Compound & Symmetry & System & Theory & DOS near EF (about ±0.4 eV) [states/eV per atom] & Spin polarization near the Fermi level [%] & net spin magnetic moment per cell [μ_B] & Highest spin moment of any atom [μ_B] \\
\hline
SnVS2Se2 & P-3m1 & Ga incorporated on the vanadium sublattice, 1 in every 4 substituted & MS0 & 0.254 & 59.72 & 2.272 & 1.260 \\